Simulation summary

Calculations on In₂MgSe₃S (#1) with PBEsol yield a hole mass (harmonic mean over directions) of 0.353 m_e, a shear modulus (Hill average) of 15.08 GPa, a Young's modulus (Hill average) of 38.51 GPa, a highest zone-centre vibration of the computed cell of 324.9 cm⁻¹, an energy of mixing from MgIn2Se4 and MgIn2S4 in the I-4 structure of 1.560 meV/atom and a Poisson's ratio (Hill average) of 0.277.

Calculations on MgSi₂O₅ (#63) with PBEsol yield a hole mass (harmonic mean over directions) of 2.652 m_e, a shear modulus (Hill average) of 83.78 GPa, a Young's modulus (Hill average) of 216.4 GPa, a Poisson's ratio (Hill average) of 0.292 and a longitudinal speed of sound in a polycrystal of 9.014 km/s.

With PBEsol, we obtain for TiCu₂Ag₂S₄ (#121) a hole mass (harmonic mean over directions) of 1.037 m_e, a shear modulus (Hill average) of 26.89 GPa, a Young's modulus (Hill average) of 71.88 GPa, an elastic constant C11 of 114.3 GPa and an elastic constant C12 of 46.60 GPa.

With PBEsol, we obtain for Na3LuBr6 (R3) a hole mass (harmonic mean over directions) of 0.998 m_e, a shear modulus (Hill average) of 7.30 GPa, a Young's modulus (Hill average) of 19.42 GPa, an elastic constant C11 of 28.39 GPa and an elastic constant C12 of 15.20 GPa.

Calculations on Sn2HfS3Se3 (P3m1) with rVV10 yield a hole mass (harmonic mean over directions) of 0.694 m_e, a shear modulus (Hill average) of 19.37 GPa, a Young's modulus (Hill average) of 49.16 GPa, an elastic constant C11 of 110.4 GPa and an elastic constant C12 of 28.75 GPa.

Calculations on Li₂SiSeS₂ (#9) with PBEsol (remark: doubtful) yield a hole mass (harmonic mean over directions) of 0.671 m_e.

With PBEsol, we obtain for AcCsTeSe (#160) (remark: doubtful) a hole mass (harmonic mean over directions) of 0.658 m_e.

With optB88-vdW, we obtain for Al₃In₃As₅Sb (#8) a hole mass (harmonic mean over directions) of 0.096 m_e.

With LDA, we obtain for OsSrBaH₆ (#216) a hole mass (harmonic mean over directions) of 3.582 m_e, a shear modulus (Hill average) of 25.33 GPa, a Young's modulus (Hill average) of 65.61 GPa, a highest zone-centre vibration of the computed cell of 1880 cm⁻¹, an energy of mixing from Ba2OsH6 and Sr2OsH6 in the Fm-3m structure of 13.73 meV/atom and a Poisson's ratio (Hill average) of 0.295.

Calculations on InCsS₂ (#166) with vdW-DF2 (remark: doubtful) yield a hole mass (harmonic mean over directions) of 0.597 m_e.

Calculations on SnSc₂Si₃O₁₁ (#1) with r2SCAN+D3(BJ) (remark: doubtful) yield a hole mass (harmonic mean over directions) of 5.113 m_e.

With LDA, we obtain for Pb₃Mg₂S₄Se (#160) a hole mass (harmonic mean over directions) of 0.647 m_e.

With mBJ, we obtain for ordered AlAs₀.₅P₀.₅ (#160) a hole mass (harmonic mean over directions) of 0.390 m_e.

Calculations on AuAlSeS (Pma2) with r2SCAN+D3(BJ) yield a hole mass (harmonic mean over directions) of 0.331 m_e, a highest zone-centre vibration of the computed cell of 491.4 cm⁻¹ and an energy of mixing from AuAlS2 and AuAlSe2 in the Pccm structure of 1.746 meV/atom.

With MS0, we obtain for MoSnS₄ (#160) (remark: doubtful: the gap is so narrow that the bands may be inverted) a hole mass (harmonic mean over directions) of 0.901 m_e.

Calculations on MgCsSb (#129) with PBEsol yield a hole mass (harmonic mean over directions) of 0.490 m_e, a shear modulus (Hill average) of 12.65 GPa, a Young's modulus (Hill average) of 31.33 GPa, an elastic constant C11 of 47.73 GPa and an elastic constant C12 of 6.48 GPa.

With SCAN, we obtain for Li₂KSb (#160) (remark: doubtful) a hole mass (harmonic mean over directions) of 0.435 m_e.

Calculations on LiInK₂TeSe (#24) with r2SCAN+D4 (remark: doubtful) yield a hole mass (harmonic mean over directions) of 0.892 m_e.

With MGGAC, we obtain for PGaO2S (P4mm) a hole mass (harmonic mean over directions) of 0.561 m_e.

With optB86b-vdW, we obtain for PbLi₂F₆ (#162) (remark: doubtful) a hole mass (harmonic mean over directions) of 6.247 m_e.

With AM05, we obtain for Al₂GaN₂P (#4) (remark: doubtful) a hole mass (harmonic mean over directions) of 0.506 m_e.

With r2SCAN+rVV10+SOC, we obtain for InGa2Al2Sb5 (Cm) a hole mass (harmonic mean over directions) of 0.092 m_e.

Calculations on Ge₄S₇O (#1) with PBEsol yield a hole mass (harmonic mean over directions) of 0.711 m_e, a shear modulus (Hill average) of 15.71 GPa, a Young's modulus (Hill average) of 37.33 GPa, a highest zone-centre vibration of the computed cell of 749.5 cm⁻¹, an energy of mixing from GeO2 and GeS2 in the P41212 structure of 25.04 meV/atom and a Poisson's ratio (Hill average) of 0.188.

Calculations on Li₂K₂TeSe (#26) with r2SCAN+rVV10 yield a hole mass (harmonic mean over directions) of 0.721 m_e and an energy of mixing from KLiTe and KLiSe in the Pnma structure of 15.07 meV/atom.

With PBEsol, we obtain for AlAg₂NaCl₆ (#146) a hole mass (harmonic mean over directions) of 2.924 m_e, a shear modulus (Hill average) of 9.86 GPa, a Young's modulus (Hill average) of 27.00 GPa, an elastic constant C11 of 55.74 GPa and an elastic constant C12 of 35.07 GPa.

Calculations on GaIn₂Sc₂N₅ (#166) with revTPSS (remark: doubtful) yield a hole mass (harmonic mean over directions) of 0.648 m_e.

With LDA, we obtain for Sr₃SSe₂ (#164) a hole mass (harmonic mean over directions) of 0.440 m_e.

Calculations on Sr2YLuAg2Se6 (Cm) with WC yield a hole mass (harmonic mean over directions) of 0.335 m_e.

With r²SCAN, we obtain for GaIn₆LuN₈ (#156) a hole mass (harmonic mean over directions) of 0.278 m_e.

Calculations on Al5N3O3 (Pmm2) with LDA (remark: doubtful) yield a hole mass (harmonic mean over directions) of 2.334 m_e.

Calculations on Cu₂TeI₅Br (#1) with r2SCAN+D3(BJ) (remark: doubtful) yield a hole mass (harmonic mean over directions) of 0.676 m_e.

Calculations on Zn₂Hg₂MgSe₅ (#119) with PBEsol yield a hole mass (harmonic mean over directions) of 0.116 m_e, a shear modulus (Hill average) of 18.35 GPa, a Young's modulus (Hill average) of 49.58 GPa, an elastic constant C11 of 86.09 GPa and an elastic constant C12 of 31.74 GPa.